Computed values

According to TASK on r2SCAN geometries, ZnO (space group P63mc) doped with 1.2×10²¹ cm⁻³ Ce (2.78% of the Zn sublattice) (periodic charge-neutral dopants, lattice of the undoped crystal from r2SCAN, site point group m, no spin-orbit coupling) (remark: not checked against measurements; another form is close in energy, and other methods may prefer it) has a mean energy of the lowest majority-spin Ce f level in the conduction band (above the valence band edge) of 3.09 eV, a bottom of the lowest majority-spin Ce f level in the conduction band (above the valence band edge) of 2.96 eV, a top of the lowest majority-spin Ce f level in the conduction band (above the valence band edge) of 3.19 eV, a filling of the lowest majority-spin Ce f level in the conduction band of 94 % and a share on Ce of the lowest majority-spin Ce f level in the conduction band of 90 %.